Q: What does RPA@r²SCAN give for In3Ge (I4/mmm) (remark: doubtful: the cell and its end members may not have kept one structure)?
A: The mixing energy relative to In and Ge in the I4/mmm structure is 15.89 meV per atom.

Q: What does DFT (PBEsol) give for InGe (P4/mmm) (remark: doubtful: the k-mesh, or the interpolation on it, may be too coarse)?
A: The mixing energy relative to In and Ge in the I4/mmm structure is 43.76 meV per atom.